Calculated properties

formula & symmetry & case & method & remark & result \\
\hline
quartz (silica) & P3$_{2}$21 & C–B defect pair ($\mathrm{C_{Si}}$–$\mathrm{B_{Si}}$) & HSE & the host may rearrange around B_Si–C_Si(+1); shallow levels aren't counted & highest stable charge state 1 e \\
carbon & Fd$\bar{3}$m & Be–As defect pair ($\mathrm{Be_{C}}$–$\mathrm{As_{C}}$) & r²SCAN & - & complex binding energy (energy cost of separating the pair) for ($\mathrm{As_{C}}$-$\mathrm{Be_{C}}$)$^{+}$ from $\mathrm{As_{C}}^{+}$ + $\mathrm{Be_{C}}^{0}$ 2.50 eV; complex binding energy (energy cost of separating the pair) for ($\mathrm{As_{C}}$-$\mathrm{Be_{C}}$)$^{0}$ from $\mathrm{As_{C}}^{+}$ + $\mathrm{Be_{C}}^{-}$ 2.12 eV; complex binding energy (energy cost of separating the pair) for ($\mathrm{As_{C}}$-$\mathrm{Be_{C}}$)$^{-}$ from $\mathrm{As_{C}}^{+}$ + $\mathrm{Be_{C}}^{2-}$ 2.27 eV \\